According to DFT-r2SCAN, Mn2CuGe (P4/mmm) has a formation energy per atom of -0.14 eV atom⁻¹.